rock salt sodium fluoride
functional: r2SCANh
high-frequency dielectric constant: 1.79
experimental value: electronic permittivity 1.74 (rocksalt, long-wavelength electronic)

hausmannite (manganese(II,III) oxide)
functional: rev-vdW-DF2
remark: in its own antiferromagnetic order
net spin moment: 0.00 Bohr magnetons per atom
experimental value: saturation moment per atom 0.267 μB (in a field of 10 kOe)